Computed values

* cubic Sc3Pb (space group Pm-3m): r2SCAN frequency of the lowest Γ-point optical mode (negative values denote imaginary frequencies) 124.3 cm^-1
* tetragonal CuGaI4 (space group I-4), under 0.5 GPa pressure: r2SCAN frequency of the lowest Γ-point optical mode (negative values denote imaginary frequencies) 42.90 cm^-1
* cubic TiAuAl (space group F-43m): LDA frequency of the lowest Γ-point optical mode (negative values denote imaginary frequencies) 237.3 cm^-1
* monoclinic Hg3Se2Te (space group C2): PBEsol frequency of the lowest Γ-point optical mode (negative values denote imaginary frequencies) 24.44 cm^-1
* cubic Co2ZnSn (space group Fm-3m), (110) plane strained biaxially by +2.4%: PBEsol frequency of the lowest Γ-point optical mode (negative values denote imaginary frequencies) 154.4 cm^-1
* SrFeRhP2 (space group I-4m2): r2SCAN frequency of the lowest Γ-point optical mode (negative values denote imaginary frequencies) 101.5 cm^-1
* monoclinic Cs2CaCd2S4 (space group C2/m), uniaxial [100] strain of -1.2%: PBEsol frequency of the lowest Γ-point optical mode (negative values denote imaginary frequencies) 41.72 cm^-1, mean electronic dielectric constant ε∞ 4.855, directionally averaged long-wavelength refractive index 2.203
* monoclinic PtS2Cl2 (space group C2/m): rev-vdW-DF2 frequency of the lowest Γ-point optical mode (negative values denote imaginary frequencies) 95.85 cm^-1
* NbCd3 (space group Pm-3m): N12 frequency of the lowest Γ-point optical mode (negative values denote imaginary frequencies) 102.5 cm^-1
* rhombohedral CdZr2N (space group R-3m): PBEsol frequency of the lowest Γ-point optical mode (negative values denote imaginary frequencies) 88.06 cm^-1, phonon-limited basal-plane resistivity at 300 K 26.41 μΩ cm, c-axis ρe-ph at 300 K 34.62 μΩ cm, electron-phonon mass enhancement parameter λ 0.409, electronic MFP λe (T = 300 K) 5.800 nm
* cubic NbNiCuAl (space group F-43m), fixed ZrNiCuAl cell: r2SCAN (remark: doubtful: differences from other cells or methods may come from unequal k-meshes, smearings or other settings) frequency of the lowest Γ-point optical mode (negative values denote imaginary frequencies) 112.7 cm^-1
* NiInSn (space group I4/mmm): r2SCAN frequency of the lowest Γ-point optical mode (negative values denote imaginary frequencies) 65.18 cm^-1